Computed values

Crystal; Symmetry; Method; Calculated smallest direct gap [eV]
InGaAlP3; #156; PBE0; 2.461